Computed values

When orthorhombic GdRe4Si2 (Pnnm, #58) is calculated with DFT-r2SCAN, the 5d-projected local density of states at the Fermi level per eV per gadolinium atom is 0.33, the 4f-projected local density of states at the Fermi level per eV per gadolinium atom is 0.021, the 5d-projected local density of states at the Fermi level per eV per rhenium atom is 0.44 and the 3p-projected local density of states at the Fermi level per eV per silicon atom is 0.095.
When orthorhombic La3SbAs (Pnma, #62) is calculated with r²SCAN+rVV10, the 5d-projected local density of states at the Fermi level per eV per lanthanum atom is 0.55, the 4f-projected local density of states at the Fermi level per eV per lanthanum atom is 0.056, the 5s-projected local density of states at the Fermi level per eV per antimony atom is 0.005, the 5p-projected local density of states at the Fermi level per eV per antimony atom is 0.050, the 4s-projected local density of states at the Fermi level per eV per arsenic atom is 0.007 and the 4p-projected local density of states at the Fermi level per eV per arsenic atom is 0.050.
We ran DFT-r2SCAN on monoclinic Ba4Au3 (C2/m, #12) and found that its 5d-projected local density of states at the Fermi level per eV per barium atom is 0.69 and its 5d-projected local density of states at the Fermi level per eV per gold atom is 0.020.
When trigonal Hf6In2N (P-3m1, #164) is calculated with DFT-r2SCAN, the 5d-projected local density of states at the Fermi level per eV per hafnium atom is 0.79, the 5s-projected local density of states at the Fermi level per eV per indium atom is 0.019, the 5p-projected local density of states at the Fermi level per eV per indium atom is 0.19 and the 2p-projected local density of states at the Fermi level per eV per nitrogen atom is 0.077.